Simulation summary

α-Al₂O₃, (Zr_Al + La_Al) complex, charge +2, spin 1/2, about C1 symmetry, nucleus: O with 3 Al at 1.87 to 1.94 Å, 1 O at 2.09 Å and 1 La at 2.21 Å, 2.09 Å from the atom with the most spin / DFT-HSE06 / smallest-magnitude principal value of the ¹⁷O hyperfine tensor -13.0 MHz / oxygen-17 hyperfine interaction tensor eigenvalue with the middle absolute value -13.5 MHz / ¹⁷O A-tensor eigenvalue of largest magnitude -202 MHz / core-polarization contribution to the ¹⁷O isotropic hyperfine coupling constant 52.6 MHz
monoclinic HfO₂, (Fᵢ + Ba_Hf) complex, charge 0, spin 1/2, about C1 symmetry, nucleus: O with 3 Hf at 2.06 to 2.18 Å and 1 Ba at 2.52 Å, 4.79 Å from the atom with the most spin / DFT-HSE06 (remark: a lower, rearranged state exists) / smallest-magnitude principal value of the ¹⁷O hyperfine tensor -2.67 MHz / oxygen-17 hyperfine interaction tensor eigenvalue with the middle absolute value -2.69 MHz / ¹⁷O A-tensor eigenvalue of largest magnitude -10.0 MHz / core-polarization contribution to the ¹⁷O isotropic hyperfine coupling constant 1.99 MHz